compound  case  theory  remark  quadrupole coupling C_Q of ¹⁷O [MHz]  field-gradient asymmetry η
glassy InGaZnO4  O atom (neighbours Ga at 1.84 Å (which has 4 O), Zn at 1.99 Å (4 O), In at 2.16 Å (5 O); 2.35 Å from the defect) at an O vacancy holding one H (charge +1; as H on metal; the missing O was bonded to 1 In, 1 Ga and 2 Zn; nearest metals Zn at 2.1 Å, Ga at 2.1 Å, In at 2.1 Å, Zn at 2.3 Å and Zn at 3.3 Å)  LAK on r2SCAN geometries  such values missed their lab check; a learned potential made the glass; the sign means little, as η is near 1  4.56  0.92